{"compound": "CaAlGe", "space_group": "Pnma", "method": "DFT (r2SCAN)", "mean imaginary dielectric constant ε₂ due to interband transitions at wavelengths of 800 to 2500 nm": 23}